When substitutional gallium on the tin site (Ga_{Sn}) (next to 6 S) in trigonal ZrSnS2Te2 in P3m1, #156 (1/8 substitution) is calculated with MS-PBEl (remark: doubtful: it includes the strain energy of another functional's geometry), the substitution energy is 0.13 eV.
When Nb3N in Pnma is calculated with PBEsol, the enthalpy of formation is -0.71 eV atom⁻¹.